{"compound": "bare TiN(100) + 1.4 F/nm²", "system": "recoil ejection of F from the surface, one trajectory with 6.416 eV imparted along the outward normal to the topmost atom, F, held to the surface by 1 F-Ti bond, 0.71 nm² surface cell at 0 K", "method": "r2SCAN molecular dynamics", "remark": "the fragment may still share charge with the slab where its flight was stopped", "upward displacement of the F atom at 6.9 fs [Å]": 0.54, "upward displacement of the F atom at 14.78 fs [Å]": 1.07, "upward displacement of the F atom at 22.28 fs [Å]": 1.51, "upward displacement of the F atom at 32.41 fs [Å]": 2.05, "upward displacement of the F atom at 43.48 fs [Å]": 2.59}